Computed values

Sc2PbTiO6 (space group R3), (0001)-plane biaxial strain: +3.6%, cell clamped out of plane by DD-r2SCANH → calculated smallest direct gap 4.397 eV
YScIn2N4 (space group I4/mmm), at 8 GPa by DSH+SOC → calculated smallest direct gap 1.582 eV
Mg2CdZn3O6 (space group P3m1) by DD-r2SCANH → calculated smallest direct gap 4.018 eV
CdHg5S2Se4 (space group P1), (001) plane strained biaxially by +0.5% by HSE06 → calculated smallest direct gap 0.241 eV
Mg3Ga2O6 (space group R3m), same cell size and shape as Mg3In2O6 by HSE06 → calculated smallest direct gap 3.269 eV
ordered Mg0.75Zn0.25O (space group Pmmm) by HSE06 → calculated smallest direct gap 5.376 eV
rhombohedral KNbO3, (0001) plane strained biaxially by +2% by HSE06 → calculated smallest direct gap 4.711 eV
GeSi7 (space group Cm), -1.6% biaxial strain in the (001) plane by LC-ωPBE → calculated smallest direct gap 5.857 eV, energy relative to the unstrained cell 7.418 meV/atom, mean in-plane stress, positive in tension -3.811 GPa
InGaAl2N4 (space group R-3m), under 10 GPa pressure by DD-RSH-CAM → calculated smallest direct gap 4.700 eV
BaY2O4 (space group Cmcm) by r2SCAN+rVV10 → calculated smallest direct gap 3.425 eV
BaMgPt2O6 (space group Amm2) by HSE06 → calculated smallest direct gap 2.608 eV
NaTlSeTe (space group I2_12_12_1) by HSE06 → calculated smallest direct gap 1.432 eV
YSc2InN4 (space group I4/mmm), +2% uniaxial strain along [110], other dimensions held by LDA → calculated smallest direct gap 0.561 eV
PbMgZn2Se2Te2 (space group Cm) by B1WC → calculated smallest direct gap 2.227 eV
CdMg4S4Se (space group I-4m2), -4.5% biaxial strain in the (110) plane by WC → calculated smallest direct gap 2.389 eV
Zn3CdGa2P2N8 (space group P1) by r2SCAN → calculated smallest direct gap 2.118 eV